According to PBE+D3, CdAl(10-10) [R-3m] (t_film = 6.0 Å) has a work function Φ of 4.1 eV.

At the GGA-PBEsol level, the (10-10) surface of TiNbC2 [R-3m] (3.6 Å film) shows a surface formation energy of 3.1 J m⁻².

At the LDA level, Ni incorporated on the Zn sublattice (site 1 of 2) in MgZn2O3 [P3m1] (12.5% Ni doping) shows a total spin moment ms of the cell of 2.042 Bohr magnetons and a maximum local spin moment of 1.475 Bohr magnetons.

At the GGA-PBEsol level, Zn incorporated on the B sublattice in PbB2GeO6 [R-3] (substitution level 1/8) shows a cell length a of 4.849 angstrom, a length of lattice vector c of 16.55 angstrom, an average distance from the impurity site to the 3 nearest atoms of 1.930 angstrom and a per-atom volume change ΔV/V0 of 1.837 %.

At the LAK level, a neutral Ge vacancy in argutite (GeO2) (24-atom supercell, O-rich conditions) (remark: doubtful: it includes the strain energy of another functional's geometry) shows a formation enthalpy of 6.5 eV.

At the HSE06@PBE level, BiSbS2I2 [Pmc21] shows a calculated smallest valence-to-conduction band gap at the same k-point of 2.371 eV.

According to PBE+D3, the (11-20) surface of CuPt-ordered GaAlAs2 [R3m] (12.1 Å film) has a CBM depth below vacuum of 4.2 eV.

According to GGA-PBEsol, a neutral Ga-on-Cu antisite in LaCuGa3 [I4mm] (25-atom cell, from the pure elements) has a formation enthalpy of 0.0 eV.